Calculated properties

compound, symmetry, method, formation energy from the elements [eV per atom]
AlGa5NP5, Cm, GGA-PBEsol, -0.4